- CuIn₃Sn (space group C2/m): r²SCAN computed bandgap 0.00 eV
- Cu3TaTeSe2S (space group Cm): HSE computed bandgap 2.20 eV